DFT results

CuGa2AsSe2 [Cmc21]; vdW-DF (remark: doubtful: it includes the strain energy of another functional's geometry); formation energy per atom: -0.31 eV/atom
Cu3InSe4 [I-42m]; LDA (remark: doubtful: it includes the strain energy of another functional's geometry); formation energy per atom: -0.27 eV/atom
Cs2Cu2CrTe4 [C2/m]; AM05 (remark: doubtful: it includes the strain energy of another functional's geometry); formation energy per atom: -0.41 eV/atom
Ca3Mg4 [I4/mmm]; r²SCAN; formation energy per atom: -0.05 eV/atom
CdSnS2 [P63mc]; PET-MAD-S 1.6 (machine-learned potential); formation energy per atom: -0.54 eV/atom
Cd3Hg2SeTe4 [R3m]; rVV10 (remark: doubtful: it includes the strain energy of another functional's geometry); formation energy per atom: -0.26 eV/atom
TiNiGe [Pnma]; PBEsol; formation energy per atom: -0.75 eV/atom
IrRhGa8Al2 [I422]; vdW-DF3-opt1 (remark: doubtful: it includes the strain energy of another functional's geometry); formation energy per atom: -0.33 eV/atom